Computed values

HSE06@PBE predicts that Ta3SbO10 [P4mm, No. 99] has a theoretical E_g^dir of 3.466 eV.

PBEsol gives ordered Si0.5Ge0.5 [Pmma, No. 51] a theoretical E_g^dir of 0.553 eV.